{"formula": "Ti3BO", "sg": "Pmn21", "xc": "r2SCAN", "mass density [g/cm3]": 4.87, "decomposition energy ΔE_d (compound minus competing phases) [meV/atom]": 37, "E_coh [eV atom⁻¹]": 6.13, "N(E_F) [per eV per atom]": 0.33}